Relaxed structures from a DFT study of one Ti atom on free-standing monolayer 1H-MoTe2 with one Te vacancy in the upper face

They can include metastable forms and reference structures, such as a clean host or a free molecule. Learned potentials proposed many of the starting structures, and made any amorphous part.

A slab (Mo21Te41Ti), relaxed in r2SCAN+rVV10:
63
Lattice="15.928 3.0653 0 -10.6187 12.2614 0 0 0 18" pbc="T T F"
Ti 3.387 14.212 6.199
Te 5.287 15.303 8.013
Te -1.786 3.077 8.116
Te 7.088 12.23 8.122
Te -7.086 12.266 8.148
Te 1.78 3.036 8.151
Te 5.307 3.053 8.203
Te 8.833 3.054 8.2
Te 12.402 3.079 8.209
Te -3.542 6.121 8.195
Te 0.003 6.127 8.179
Te 3.542 6.109 8.204
Te 7.081 6.112 8.216
Te 10.605 6.142 8.194
Te -5.297 9.186 8.181
Te -1.765 9.188 8.197
Te 1.765 9.178 8.187
Te 5.319 9.16 8.197
Te 8.843 9.189 8.204
Te -3.542 12.256 8.201
Te -0.005 12.253 8.187
Te 3.563 12.254 8.206
Mo 1.646 0.932 9.862
Mo -0.01 4.048 9.936
Mo 14.288 4.13 9.872
Mo -7.105 10.214 9.938
Mo 5.411 13.36 9.874
Mo 3.523 4.051 9.983
Mo 7.076 4.064 10.007
Mo 10.606 4.1 9.976
Mo -5.313 7.148 9.989
Mo -1.765 7.135 9.984
Mo 1.768 7.143 9.987
Mo 5.31 7.132 10.004
Mo 12.407 7.124 9.976
Mo 8.849 7.152 10.004
Mo -3.539 10.21 9.988
Mo 0.01 10.216 9.99
Mo 3.549 10.187 9.971
Mo 7.067 10.235 9.981
Mo -5.336 13.269 9.981
Mo -1.765 13.274 9.997
Mo 1.76 13.269 9.983
Te 1.697 2.929 11.718
Te 12.515 3.099 11.703
Te -7.217 12.248 11.724
Te 3.634 12.337 11.706
Te -1.707 2.994 11.765
Te 5.285 3.036 11.792
Te 8.872 3.056 11.795
Te -3.534 6.106 11.775
Te 0.004 6.082 11.761
Te 3.52 6.093 11.787
Te 7.08 6.115 11.801
Te 10.636 6.122 11.787
Te -5.337 9.209 11.764
Te -1.766 9.182 11.78
Te 1.783 9.195 11.784
Te 5.307 9.197 11.785
Te 8.835 9.215 11.787
Te -3.562 12.254 11.782
Te 0.016 12.26 11.795
Te 7.052 12.342 11.764

A slab (Mo21Te41Ti), relaxed in r2SCAN+rVV10:
63
Lattice="15.928 3.0653 0 -10.6187 12.2614 0 0 0 18" pbc="T T F"
Ti -8.705 11.138 6.198
Te 5.328 15.302 8.014
Te -1.783 3.041 8.148
Te 1.781 3.073 8.121
Te 3.526 12.225 8.116
Te 5.324 3.075 8.197
Te 8.854 3.061 8.205
Te 12.396 3.072 8.15
Te -3.546 6.114 8.201
Te -0.009 6.129 8.182
Te 3.537 6.112 8.204
Te 7.083 6.124 8.217
Te 10.618 6.118 8.203
Te -5.312 9.179 8.188
Te -1.778 9.188 8.197
Te 1.767 9.181 8.196
Te 5.294 9.161 8.195
Te 8.854 9.17 8.2
Te -3.534 12.249 8.187
Te -0.011 12.249 8.18
Te 7.049 12.249 8.208
Te -7.097 12.268 8.206
Mo 1.64 1.057 9.874
Mo 0.004 4.049 9.939
Mo 14.284 4.007 9.862
Mo 1.796 13.277 9.936
Mo 5.196 13.356 9.872
Mo 5.319 1.028 9.972
Mo 3.518 4.051 9.982
Mo 7.085 4.081 10.005
Mo 10.646 4.073 9.983
Mo -5.316 7.144 9.997
Mo -1.776 7.139 9.988
Mo 1.763 7.135 9.989
Mo 5.297 7.136 10.005
Mo 8.858 7.145 10.008
Mo 12.402 7.119 9.981
Mo -7.075 10.199 9.982
Mo -3.555 10.21 9.99
Mo 0.001 10.213 9.985
Mo 3.543 10.231 9.976
Mo 7.063 10.184 9.976
Mo -1.773 13.269 9.987
Te -1.702 2.936 11.724
Te 12.53 3.054 11.719
Te -7.205 12.288 11.705
Te 6.975 12.338 11.703
Te 1.702 2.985 11.765
Te 5.298 3.046 11.785
Te 8.879 3.05 11.787
Te -3.534 6.098 11.783
Te -0.01 6.083 11.764
Te 3.518 6.093 11.787
Te 7.08 6.122 11.802
Te 10.644 6.107 11.792
Te -5.329 9.193 11.794
Te -1.772 9.189 11.78
Te 1.777 9.196 11.776
Te 5.296 9.198 11.787
Te 8.833 9.204 11.795
Te -3.558 12.256 11.784
Te 0.028 12.272 11.761
Te 3.559 12.335 11.765

A slab (Mo21Te41Ti), relaxed in r2SCAN+rVV10:
63
Lattice="15.928 3.0653 0 -10.6187 12.2614 0 0 0 18" pbc="T T F"
Ti 0.003 2.212 6.199
Te -0.002 0.024 8.014
Te 12.364 3.066 8.121
Te -7.055 12.263 8.116
Te 3.554 12.258 8.148
Te -1.78 3.042 8.207
Te 1.782 3.041 8.209
Te 5.333 3.065 8.194
Te 8.853 3.067 8.204
Te -3.545 6.137 8.187
Te 0.003 6.133 8.188
Te 3.545 6.143 8.2
Te 7.069 6.132 8.216
Te 10.59 6.134 8.197
Te -5.307 9.188 8.179
Te -1.773 9.189 8.197
Te 1.774 9.194 8.201
Te 5.307 9.197 8.203
Te 8.837 9.198 8.204
Te -0.008 12.249 8.181
Te -3.54 12.261 8.195
Te 7.056 12.259 8.15
Mo 1.748 0.882 9.873
Mo 14.181 3.953 9.874
Mo -7.101 10.238 9.936
Mo 1.787 13.3 9.938
Mo 5.302 13.427 9.862
Mo 0 4.096 9.983
Mo 3.564 4.085 9.976
Mo 7.086 4.08 10.004
Mo 10.648 4.082 9.981
Mo -1.769 7.138 9.99
Mo 1.766 7.146 9.997
Mo -5.309 7.152 9.987
Mo 5.298 7.159 10.008
Mo 8.839 7.155 10.004
Mo 12.365 7.153 9.971
Mo -3.55 10.216 9.984
Mo 0 10.215 9.988
Mo 3.548 10.241 9.981
Mo 7.064 10.243 9.983
Mo -5.336 13.274 9.976
Mo -1.765 13.281 9.989
Te -1.744 2.939 11.706
Te 1.742 2.933 11.704
Te 3.604 12.38 11.723
Te 7.005 12.384 11.719
Te 5.301 3.048 11.787
Te 12.479 3.042 11.765
Te 8.879 3.06 11.787
Te -3.539 6.113 11.784
Te -0.002 6.111 11.795
Te 3.527 6.109 11.795
Te 7.072 6.13 11.801
Te 10.628 6.125 11.785
Te -5.346 9.209 11.761
Te -1.776 9.192 11.78
Te 1.782 9.213 11.782
Te 5.303 9.225 11.792
Te 8.833 9.224 11.787
Te -7.166 12.236 11.765
Te -3.557 12.262 11.775
Te 0.032 12.272 11.764

A slab (Mo21Te41Ti, net moment 2 μB), relaxed in r2SCAN+rVV10:
63
Lattice="15.928 3.0653 0 -10.6187 12.2614 0 0 0 18" pbc="T T F"
Te -0.002 0.001 7.066
Te 12.36 3.047 7.247
Te 1.765 3.099 7.248
Te 7.107 12.248 7.247
Te -1.759 3.096 7.25
Te 5.304 3.065 7.328
Te 8.844 3.072 7.341
Te -3.534 6.118 7.329
Te 3.544 6.131 7.341
Te 7.078 6.131 7.345
Te 10.62 6.129 7.328
Te 0.006 6.166 7.306
Te -5.285 9.172 7.306
Te -1.772 9.197 7.324
Te 1.777 9.21 7.329
Te 5.309 9.2 7.328
Te 8.844 9.191 7.341
Te -7.062 12.236 7.251
Te -3.557 12.263 7.329
Te -0.036 12.252 7.305
Te 3.506 12.258 7.25
Mo 1.666 0.968 8.966
Mo 14.254 4.027 8.965
Mo 5.311 13.399 8.966
Mo 5.265 1.019 9.106
Mo 0.006 4.096 9.062
Mo 3.517 4.056 9.108
Mo 7.071 4.085 9.137
Mo 10.654 4.086 9.108
Mo -5.302 7.146 9.122
Mo 8.853 7.148 9.137
Mo 12.411 7.118 9.106
Mo -1.764 7.151 9.119
Mo 1.77 7.165 9.122
Mo 5.309 7.16 9.137
Mo -7.077 10.208 9.062
Mo -3.547 10.214 9.119
Mo -0.003 10.226 9.119
Mo 3.556 10.257 9.106
Mo 7.06 10.252 9.108
Mo -1.782 13.28 9.122
Mo 1.757 13.286 9.062
Ti -0.003 0.001 10.689
Te -1.69 2.96 10.847
Te -7.214 12.244 10.848
Te 3.589 12.386 10.848
Te 1.694 2.962 10.851
Te 5.284 3.05 10.916
Te 8.875 3.066 10.913
Te 12.514 3.054 10.851
Te -3.525 6.1 10.909
Te 0.005 6.115 10.899
Te 3.525 6.107 10.913
Te 7.078 6.131 10.934
Te 10.643 6.119 10.916
Te -5.329 9.199 10.899
Te -1.771 9.197 10.916
Te 1.787 9.226 10.908
Te 5.306 9.226 10.916
Te 8.833 9.22 10.913
Te -3.576 12.264 10.909
Te 0.009 12.276 10.899
Te 7.024 12.378 10.851

A slab (Mo21Te41Ti, net moment 2 μB), relaxed in r2SCAN+rVV10:
63
Lattice="15.928 3.0653 0 -10.6187 12.2614 0 0 0 18" pbc="T T F"
Te -1.782 3.13 7.118
Te 1.782 3.131 7.122
Te 12.33 3.056 7.122
Te -7.026 12.249 7.12
Te 3.492 12.228 7.116
Te 7.124 12.224 7.119
Te 8.825 3.069 7.229
Te 7.077 6.136 7.241
Te -3.542 6.154 7.221
Te 3.547 6.158 7.227
Te -1.772 9.204 7.223
Te 1.754 9.196 7.222
Te 8.861 9.183 7.227
Te -3.528 12.26 7.223
Te 5.293 3.063 7.328
Te -0.002 6.138 7.319
Te 10.631 6.127 7.327
Te -5.311 9.203 7.321
Te 5.309 9.219 7.328
Te -0.001 12.27 7.322
Te -0.001 0.004 7.411
Mo 1.96 1.138 8.927
Mo 13.966 4.206 8.925
Mo 5.307 13.061 8.923
Mo -0.002 3.969 9.005
Mo 10.626 3.985 9.037
Mo -3.442 4.141 9.034
Mo 3.441 4.142 9.036
Mo -7.192 10.288 9.006
Mo 3.447 10.288 9.035
Mo 7.169 10.285 9.037
Mo -5.321 13.179 9.036
Mo 1.881 13.354 9.006
Mo 7.127 4.122 9.061
Mo -5.31 7.085 9.052
Mo 5.308 7.1 9.06
Mo -1.835 7.197 9.05
Mo 1.831 7.197 9.052
Mo 8.797 7.187 9.06
Mo -0.002 10.153 9.052
Mo -3.479 10.261 9.052
Mo -1.836 13.325 9.054
Ti 5.307 15.322 10.237
Te 5.278 3.055 10.767
Te -0.001 6.1 10.757
Te 10.647 6.121 10.766
Te -5.346 9.221 10.759
Te 5.307 9.236 10.765
Te 0.033 12.289 10.759
Te -1.735 3.017 10.854
Te 1.731 3.017 10.853
Te 8.851 3.068 10.88
Te 12.456 3.068 10.855
Te -3.534 6.133 10.876
Te 3.533 6.137 10.879
Te 7.077 6.137 10.884
Te -1.771 9.203 10.88
Te 1.768 9.212 10.877
Te 8.849 9.206 10.88
Te -7.15 12.264 10.856
Te -3.549 12.264 10.879
Te 3.57 12.328 10.855
Te 7.048 12.327 10.854

A slab (Mo21Te41Ti, net moment 2 μB), relaxed in r2SCAN+rVV10:
63
Lattice="15.928 3.0653 0 -10.6187 12.2614 0 0 0 18" pbc="T T F"
Te 2.504 2.881 6.621
Te 15.875 3.123 7.315
Te -6.824 12.056 7.284
Te 5.521 3.018 7.528
Te -2.058 3.142 7.465
Te 3.493 6.161 7.494
Te 7.076 12.25 7.544
Te 8.895 3.084 7.623
Te 12.361 3.127 7.579
Te -0.1 6.129 7.616
Te 7.048 6.141 7.632
Te -5.231 9.112 7.595
Te -1.749 9.217 7.592
Te 1.751 9.209 7.614
Te 5.291 9.203 7.59
Te 8.817 9.205 7.638
Te -3.426 12.229 7.582
Te 0.043 12.287 7.606
Te 3.606 12.307 7.557
Te -3.55 6.148 7.727
Te 10.512 6.173 7.683
Ti 0.503 2.618 8.134
Mo 2.005 0.736 8.954
Mo 3.56 4.016 9.115
Mo 14.177 4.196 9.248
Mo 5.387 13.497 9.244
Mo -7.035 10.201 9.297
Mo -5.309 13.202 9.274
Mo 7.116 4.079 9.419
Mo 10.611 4.112 9.444
Mo 1.729 7.102 9.358
Mo 5.225 7.137 9.373
Mo -3.507 10.214 9.402
Mo -0.015 10.246 9.408
Mo 7.034 10.243 9.395
Mo 3.555 10.264 9.368
Mo -1.727 13.31 9.412
Mo 1.845 13.336 9.357
Mo -5.354 7.15 9.459
Mo 12.3 7.116 9.498
Mo 8.753 7.195 9.462
Mo -1.756 7.272 9.465
Mo -0.596 4.292 9.575
Te 1.55 2.896 10.639
Te 5.201 3.014 11.045
Te 12.52 3.093 11.144
Te 3.458 5.953 11.068
Te 1.792 9.194 11.144
Te -7.164 12.245 11.073
Te 3.681 12.407 11.1
Te 7.049 12.408 11.102
Te 8.857 3.061 11.245
Te 6.972 6.127 11.216
Te -3.551 6.164 11.238
Te -5.334 9.235 11.188
Te 5.258 9.196 11.178
Te -3.562 12.289 11.155
Te 0.079 12.308 11.182
Te 10.502 6.143 11.271
Te -0.01 6.243 11.319
Te -1.766 9.289 11.261
Te 8.765 9.251 11.252
Te -1.95 2.936 11.379

A slab (Mo21Te41Ti, net moment 2 μB), relaxed in r2SCAN+rVV10:
63
Lattice="15.928 3.0653 0 -10.6187 12.2614 0 0 0 18" pbc="T T F"
Te -6.911 12.121 7.015
Te 5.306 15.256 6.97
Te -1.76 3.203 7.145
Te 5.239 3.048 7.244
Te 12.158 2.995 7.161
Te 0.032 6.293 7.193
Te -5.255 9.1 7.219
Te -0.115 12.183 7.231
Te 7.131 12.192 7.157
Te 1.732 3.026 7.271
Te 8.749 3.034 7.306
Te -3.514 6.105 7.282
Te 7.016 6.135 7.311
Te 10.579 6.091 7.251
Te 3.507 6.159 7.324
Te -1.776 9.186 7.286
Te 5.263 9.242 7.319
Te 8.828 9.155 7.304
Te 1.795 9.271 7.349
Te -3.553 12.228 7.251
Te 3.548 12.42 7.428
Mo 2.006 0.649 8.833
Mo -0.248 1.766 8.851
Mo -0.092 4.376 9.024
Mo 12.334 7.094 9.041
Mo -7.033 10.154 8.974
Mo -5.375 13.236 9.009
Mo 5.676 13.461 8.974
Ti 13.957 2.819 9.1
Mo 3.507 4.06 9.056
Mo 6.966 4.056 9.076
Mo 10.513 4.093 9.078
Mo -5.288 7.115 9.062
Mo -1.736 7.147 9.079
Mo 8.833 7.102 9.086
Mo 1.735 7.191 9.119
Mo 5.272 7.194 9.116
Mo -3.574 10.189 9.053
Mo -0.048 10.224 9.11
Mo 3.561 10.307 9.135
Mo 7.061 10.253 9.077
Mo -1.829 13.214 9.083
Mo 1.468 13.241 9.093
Te 1.632 2.839 10.669
Te 3.665 12.591 10.749
Te -1.788 2.851 10.76
Te -3.52 6.059 10.844
Te -5.316 9.148 10.842
Te 8.838 9.181 10.849
Te -3.63 12.232 10.848
Te 5.21 2.997 10.855
Te 8.738 3.035 10.854
Te 3.497 6.096 10.881
Te 7.035 6.111 10.88
Te 10.599 6.104 10.886
Te -1.823 9.179 10.878
Te 1.778 9.27 10.906
Te 5.306 9.257 10.916
Te -7.112 12.139 10.852
Te 7.153 12.324 10.881
Te 12.116 2.992 11.03
Te -0.008 6.198 10.969
Te -0.137 12.198 10.97

A slab (Mo21Te41Ti, net moment 2 μB), relaxed in r2SCAN+rVV10:
63
Lattice="15.928 3.0653 0 -10.6187 12.2614 0 0 0 18" pbc="T T F"
Te 1.621 9.145 7.018
Te 9.029 9.117 6.971
Te 7.174 12.28 7.049
Te 5.256 3.104 7.141
Te 8.877 3.09 7.111
Te -3.46 6.139 7.115
Te 10.705 6.122 7.146
Te 3.504 6.157 7.125
Te 7.085 6.16 7.093
Te -5.324 9.207 7.145
Te -1.808 9.235 7.131
Te -3.638 12.307 7.12
Te -0.081 12.293 7.114
Te 3.384 12.278 7.07
Te 1.669 3.014 7.204
Te -1.696 3.066 7.182
Te 12.634 3.121 7.226
Te 0.002 6.102 7.203
Te 5.318 9.284 7.179
Te -7.29 12.339 7.182
Ti 4.755 14.182 8.753
Mo 5.22 1.06 8.929
Mo 3.489 4.141 8.948
Mo 7.089 4.127 8.893
Mo 10.667 4.077 8.924
Mo -5.262 7.09 8.903
Mo -1.769 7.205 8.945
Mo 1.77 7.216 8.944
Mo 5.305 7.153 8.892
Mo 8.88 7.179 8.885
Mo 3.19 10.148 8.895
Mo 7.495 10.144 8.874
Mo -0.022 10.242 8.923
Mo -7.095 10.295 8.922
Mo -3.571 10.262 8.916
Mo 5.332 11.568 8.864
Mo -1.837 13.307 8.911
Mo 1.635 13.303 8.944
Mo -3.476 4.144 8.959
Mo -0.021 4.076 9.036
Mo 1.583 1.058 9.072
Mo 14.25 4.283 9.137
Te 5.332 9.303 10.577
Te 5.3 3.114 10.696
Te 8.84 3.098 10.695
Te 10.639 6.131 10.686
Te 3.553 6.194 10.729
Te 7.091 6.169 10.681
Te -5.328 9.192 10.677
Te -1.813 9.26 10.724
Te 7.171 12.207 10.719
Te -3.615 12.307 10.713
Te -0.096 12.288 10.736
Te 3.481 12.365 10.677
Te 1.782 3.097 10.814
Te 12.378 3.111 10.768
Te -3.506 6.185 10.752
Te 0.003 6.187 10.752
Te 8.998 9.114 10.793
Te 1.657 9.201 10.828
Te -7.154 12.302 10.751
Te -1.804 3.207 10.907
Te -0.057 0.12 11.029

A slab (Mo21Te41Ti, net moment 2 μB), relaxed in r2SCAN+rVV10:
63
Lattice="15.928 3.0653 0 -10.6187 12.2614 0 0 0 18" pbc="T T F"
Te 12.125 2.991 6.97
Te -0.001 6.197 7.03
Te -0.13 12.197 7.03
Te 5.216 2.996 7.145
Te 8.745 3.034 7.146
Te 3.504 6.094 7.119
Te 7.042 6.109 7.12
Te 10.606 6.103 7.114
Te -1.816 9.178 7.123
Te 1.785 9.269 7.094
Te 5.313 9.255 7.084
Te -7.106 12.138 7.15
Te 7.16 12.322 7.119
Te -1.782 2.847 7.243
Te -3.514 6.058 7.155
Te -5.309 9.146 7.159
Te 8.845 9.179 7.151
Te -3.624 12.23 7.152
Te 1.637 2.839 7.332
Te 3.67 12.587 7.251
Ti 13.966 2.82 8.901
Mo 3.514 4.058 8.944
Mo 6.972 4.055 8.924
Mo 10.521 4.092 8.922
Mo -5.28 7.114 8.938
Mo -1.73 7.145 8.921
Mo 8.84 7.1 8.914
Mo 1.741 7.189 8.881
Mo 5.28 7.193 8.884
Mo -3.568 10.189 8.947
Mo -0.04 10.223 8.89
Mo 3.57 10.305 8.865
Mo 7.067 10.25 8.923
Mo -1.822 13.212 8.917
Mo 1.475 13.241 8.907
Mo -0.085 4.375 8.977
Mo 12.34 7.093 8.96
Mo -7.027 10.152 9.027
Mo -5.368 13.235 8.991
Mo 5.681 13.455 9.026
Mo 2.014 0.651 9.169
Mo -0.24 1.764 9.152
Te 3.553 12.417 10.572
Te 1.738 3.026 10.731
Te 8.756 3.033 10.694
Te -3.507 6.103 10.719
Te 7.023 6.133 10.69
Te 10.586 6.089 10.75
Te 3.514 6.158 10.675
Te -1.769 9.185 10.714
Te 5.271 9.24 10.682
Te 8.836 9.152 10.695
Te 1.802 9.269 10.651
Te -3.546 12.227 10.749
Te 5.246 3.047 10.757
Te 12.166 2.994 10.84
Te 0.039 6.292 10.808
Te -5.248 9.099 10.782
Te -0.108 12.182 10.769
Te 7.138 12.188 10.844
Te -1.753 3.203 10.856
Te -6.904 12.118 10.986
Te 5.314 15.252 11.03

A slab (Mo21Te41Ti, net moment 2 μB), relaxed in r2SCAN+rVV10:
63
Lattice="15.928 3.0653 0 -10.6187 12.2614 0 0 0 18" pbc="T T F"
Te 3.467 12.269 7.047
Te 12.272 3.028 7.078
Te 3.509 6.255 7.141
Te -3.466 12.177 7.14
Te -1.705 3.001 7.227
Te 8.731 3.048 7.223
Te -3.518 6.062 7.215
Te 7.007 6.089 7.227
Te -0.004 6.213 7.188
Te -5.223 9.106 7.195
Te -1.762 9.171 7.202
Te 1.751 9.224 7.2
Te 8.84 9.165 7.219
Te 7.096 12.306 7.209
Te 1.655 3.174 7.261
Te 10.596 6.083 7.263
Te 5.294 9.245 7.261
Te -7.053 12.106 7.267
Te 0.002 12.274 7.259
Te 5.092 2.953 7.368
Ti 4.432 14.891 7.361
Mo 10.568 3.973 9.021
Mo 6.976 4.052 9.03
Mo -5.273 7.085 9.01
Mo 8.786 7.116 9.013
Mo 12.414 7.108 9.021
Mo -1.769 7.157 9.018
Mo 1.775 7.215 9.023
Mo 5.254 7.158 9.017
Mo -6.939 10.035 9.042
Mo -3.487 10.196 9.02
Mo -0.006 10.191 9.008
Mo 7.108 10.246 9.018
Mo 3.459 10.317 9.006
Mo -5.128 12.997 9.045
Mo 5.172 12.974 9.03
Mo -1.824 13.274 9.016
Mo 1.843 13.342 8.999
Mo 3.036 1.761 9.104
Mo 13.77 4.101 9.072
Mo -0.074 4.287 9.054
Mo 3.373 4.401 9.051
Te 0.407 0.245 9.612
Te 5.113 2.962 10.74
Te 8.749 3.044 10.82
Te -3.527 6.069 10.814
Te 7.011 6.104 10.813
Te 10.594 6.078 10.769
Te -1.751 9.177 10.827
Te 8.844 9.16 10.803
Te 1.76 9.25 10.826
Te 5.285 9.26 10.762
Te 0.017 12.275 10.751
Te -1.759 3.076 10.869
Te 1.669 3.271 10.908
Te -0.011 6.25 10.873
Te 3.519 6.293 10.919
Te -5.205 9.084 10.851
Te -6.957 12.065 10.89
Te -3.432 12.171 10.915
Te 3.48 12.278 10.934
Te 7.111 12.259 10.852
Te 12.28 3.009 10.953

A slab (Mo21Te41Ti, net moment 4 μB), relaxed in r2SCAN+rVV10:
63
Lattice="15.928 3.0653 0 -10.6187 12.2614 0 0 0 18" pbc="T T F"
Te 4.169 12.452 6.367
Te 12.168 3.071 7.595
Te -1.785 3.055 7.713
Te 1.747 3.077 7.718
Te -7.012 12.236 7.685
Te 8.768 3.079 7.829
Te -3.525 6.15 7.813
Te 3.515 6.214 7.836
Te 7.01 6.204 7.847
Te -1.708 9.21 7.847
Te 8.893 9.161 7.762
Te 7.236 12.212 7.76
Te -3.487 12.258 7.812
Te 5.239 3.076 7.898
Te 0.002 6.103 7.925
Te 10.607 6.159 7.898
Te -5.244 9.189 7.864
Te 1.792 9.238 7.858
Te 5.232 9.408 7.939
Te 0.104 12.266 7.921
Ti 3.975 14.377 8.012
Mo 4.836 12.17 9.163
Mo 2.14 1.192 9.577
Mo -0.036 3.914 9.608
Mo 10.591 4.033 9.621
Mo -3.464 4.132 9.623
Mo 7.054 4.145 9.628
Mo 3.403 4.173 9.624
Mo 13.714 4.249 9.586
Mo -5.319 7.088 9.626
Mo -1.814 7.176 9.646
Mo 8.795 7.21 9.642
Mo -3.461 10.24 9.634
Mo 7.248 10.161 9.626
Mo -7.024 10.322 9.589
Mo -5.301 13.192 9.609
Mo -1.78 13.31 9.64
Mo 1.849 13.447 9.631
Mo 1.793 7.193 9.683
Mo 5.258 7.205 9.679
Mo 0.057 10.179 9.69
Mo 3.358 10.145 9.832
Te 5.273 15.082 10.268
Te 6.926 12.318 11.16
Te 5.241 3.063 11.342
Te 8.794 3.094 11.432
Te -0.03 6.042 11.363
Te 10.616 6.144 11.361
Te 7.04 6.161 11.444
Te -5.305 9.202 11.372
Te -3.521 12.268 11.441
Te 0.026 12.296 11.409
Te -1.791 3.034 11.49
Te 1.744 3.044 11.482
Te 12.281 3.072 11.528
Te -3.543 6.137 11.451
Te 3.518 6.152 11.476
Te -1.766 9.197 11.466
Te 5.345 9.224 11.474
Te 8.886 9.187 11.503
Te -7.026 12.235 11.496
Te 3.452 12.267 11.474
Te 1.662 9.112 11.633

A slab (Mo21Te41Ti, net moment 2 μB), relaxed in r2SCAN+rVV10:
63
Lattice="15.928 3.0653 0 -10.6187 12.2614 0 0 0 18" pbc="T T F"
Ti 14.109 4.056 6.325
Te -1.745 3.203 7.913
Te -10.55 12.192 7.943
Te 12.338 3.002 8.044
Te 1.828 3.057 7.987
Te 10.621 6.128 8.049
Te 3.559 12.207 7.99
Te 7.121 12.205 7.99
Te -7.044 12.271 8.015
Te 8.837 3.048 8.066
Te 5.334 3.052 8.082
Te -3.535 6.148 8.06
Te 3.573 6.118 8.078
Te 7.099 6.113 8.09
Te 0.046 6.153 8.056
Te -5.288 9.193 8.069
Te -1.753 9.18 8.066
Te 1.792 9.18 8.067
Te 5.334 9.169 8.083
Te 8.868 9.182 8.07
Te -3.518 12.248 8.076
Te -0.002 12.214 8.059
Mo 1.726 1.008 9.73
Mo 14.233 4.128 9.654
Mo 5.354 13.264 9.715
Mo -3.51 4.067 9.82
Mo 0.064 4.052 9.796
Mo 10.621 4.089 9.836
Mo -7.099 10.231 9.818
Mo 1.815 13.223 9.814
Mo 3.541 4.056 9.854
Mo 7.102 4.066 9.883
Mo -5.299 7.144 9.865
Mo -1.751 7.134 9.853
Mo 1.807 7.148 9.867
Mo 5.334 7.129 9.882
Mo 8.878 7.146 9.869
Mo -3.515 10.206 9.868
Mo 0.017 10.19 9.867
Mo 3.56 10.219 9.85
Mo 7.107 10.224 9.856
Mo -5.306 13.262 9.859
Mo -1.744 13.273 9.867
Te 12.543 3.071 11.528
Te -1.681 2.968 11.568
Te 1.733 2.957 11.614
Te -3.515 6.092 11.64
Te 0.031 6.078 11.625
Te 10.672 6.112 11.641
Te -5.327 9.21 11.636
Te -7.185 12.262 11.602
Te 0.049 12.252 11.645
Te 3.63 12.323 11.605
Te 7.049 12.335 11.618
Te 5.309 3.038 11.662
Te 8.897 3.052 11.667
Te 3.553 6.093 11.668
Te 7.112 6.117 11.675
Te -1.751 9.169 11.663
Te 1.805 9.194 11.663
Te 5.33 9.202 11.654
Te 8.862 9.201 11.666
Te -3.532 12.251 11.661

A slab (Mo21Te41Ti, net moment 2 μB), relaxed in r2SCAN+rVV10:
63
Lattice="15.928 3.0653 0 -10.6187 12.2614 0 0 0 18" pbc="T T F"
Te 15.856 3.095 6.969
Te 3.323 12.178 7.013
Te -6.974 12.175 7.142
Te 12.291 3.048 7.157
Te 1.814 3.291 7.163
Te -0.02 6.26 7.233
Te -5.194 9.078 7.192
Te 5.319 9.256 7.243
Te -0.121 12.253 7.218
Te 5.285 3.112 7.251
Te 8.813 3.096 7.304
Te 10.672 6.14 7.318
Te 3.552 6.224 7.306
Te 7.105 6.175 7.31
Te -1.785 9.197 7.286
Te 1.738 9.215 7.251
Te 8.881 9.201 7.324
Te -3.585 12.244 7.281
Te 7.057 12.304 7.268
Te -1.646 2.972 7.43
Te -3.497 6.063 7.351
Mo -8.975 11.584 8.846
Mo 4.861 13.254 8.83
Mo 5.275 1.09 9.039
Mo 14.117 3.675 8.975
Mo -6.792 10.145 9.023
Mo 3.521 10.29 9.008
Mo 1.681 13.267 8.972
Ti 0.763 1.819 9.101
Mo 7.034 4.118 9.086
Mo 10.648 4.078 9.077
Mo 3.588 4.167 9.079
Mo 0.105 4.36 9.096
Mo 12.444 7.079 9.136
Mo -5.269 7.156 9.119
Mo -1.75 7.183 9.111
Mo 1.729 7.23 9.084
Mo 8.894 7.155 9.117
Mo 5.33 7.257 9.076
Mo -3.571 10.183 9.079
Mo -0.017 10.254 9.053
Mo 7.062 10.251 9.055
Mo -1.823 13.275 9.062
Te 6.943 12.487 10.667
Te -1.557 2.784 10.751
Te 8.831 3.074 10.849
Te 1.78 9.282 10.848
Te -3.621 12.272 10.844
Te -0.049 12.283 10.841
Te 3.441 12.344 10.849
Te -7.269 12.379 10.756
Te 12.395 2.961 10.88
Te 5.287 3.087 10.886
Te -3.49 6.079 10.906
Te 10.663 6.095 10.917
Te 3.56 6.234 10.855
Te 7.075 6.17 10.88
Te -1.768 9.243 10.878
Te 8.83 9.243 10.881
Te 5.29 9.309 10.855
Te 1.833 3.33 11.031
Te 0.005 6.273 10.971
Te -5.257 9.162 10.969

A slab (Mo21Te41Ti, net moment 4 μB), relaxed in r2SCAN+rVV10:
63
Lattice="15.928 3.0653 0 -10.6187 12.2614 0 0 0 18" pbc="T T F"
Te 12.124 2.941 6.992
Te -6.893 12.094 7.03
Te -0.019 6.248 7.206
Te 5.347 15.245 7.158
Te 1.744 3.029 7.268
Te 5.255 3.012 7.275
Te 8.739 3.028 7.272
Te -1.835 3.082 7.288
Te -3.555 6.078 7.322
Te 3.495 6.109 7.323
Te 7.009 6.109 7.314
Te 10.538 6.094 7.297
Te -5.296 9.099 7.283
Te -1.797 9.164 7.295
Te 1.771 9.194 7.317
Te 5.281 9.18 7.323
Te 8.813 9.158 7.319
Te -3.513 12.206 7.263
Te -0.029 12.195 7.291
Te 7.055 12.211 7.26
Te 3.549 12.261 7.281
Mo 2.131 0.739 8.89
Ti 13.575 3.834 8.941
Mo -0.073 1.855 9.003
Mo -7.081 10.186 9.024
Mo -5.324 13.197 9.035
Mo 1.746 13.277 9.045
Mo 5.349 13.333 9.004
Mo 3.509 4.031 9.081
Mo 6.989 4.037 9.086
Mo 10.516 4.029 9.053
Mo -0.047 4.395 9.093
Mo -5.321 7.096 9.108
Mo -1.769 7.136 9.109
Mo 1.722 7.146 9.115
Mo 5.252 7.137 9.117
Mo 8.788 7.11 9.107
Mo 12.289 7.092 9.104
Mo -3.564 10.184 9.08
Mo -0.031 10.17 9.099
Mo 3.528 10.241 9.105
Mo 7.055 10.214 9.107
Mo -1.794 13.252 9.076
Te -1.789 2.941 10.844
Te 1.701 2.88 10.817
Te 3.582 12.372 10.836
Te 5.244 2.973 10.867
Te 8.768 3.027 10.874
Te -3.552 6.065 10.895
Te 3.485 6.07 10.892
Te 7.015 6.084 10.897
Te 10.545 6.053 10.885
Te -5.344 9.153 10.864
Te -1.812 9.183 10.899
Te 1.767 9.213 10.903
Te 5.28 9.198 10.906
Te 8.81 9.169 10.901
Te -7.055 12.143 10.914
Te -3.558 12.228 10.867
Te -0.005 12.234 10.862
Te 7.043 12.336 10.86
Te 12.215 2.972 10.996
Te -0.023 6.224 11.008
